Computed values

| formula | space group | system | functional | remark | result |
|---|---|---|---|---|---|
| magnesium dicarbide | P42/mnm | (100) surface plane, film thickness 3.9 Å | r2SCAN+rVV10 | - | ionisation energy 6.9 eV |
| AlYN2 | P-4m2 | cadmium on the aluminum site, substitution level 1/8 | r2SCAN+SOC | doubtful: it includes the strain energy of another functional's geometry | ΔE_sub 3.4 eV |
| MgBaH4 | Cmcm | (110) surface plane, film thickness 11.8 Å | HSE06 | - | surface formation energy 0.5 J m-2 |
| HfNa2I6 | - | neutral sodium vacancy in a sheet, relative to the pure elements, supercell of 36 atoms | MACE-MPA-0 (machine-learned potential) | - | formation energy 2.5 eV |